Simulation summary

crystal; symmetry; method; modulus of rigidity (G) [GPa]; Young's modulus [GPa]
B4Ir3PtTm2; No. 5; DFT (PBE); 54.1; 148
K2CoO3; Cmcm; r2SCAN+U; 25; 66